Computed values

| crystal | symmetry | functional | formation energy [eV per atom] |
|---|---|---|---|
| Zn<sub>2</sub>La<sub>2</sub>I | P6<sub>3</sub>/mmc, no. 194 | DFT-PBE | -0.7 |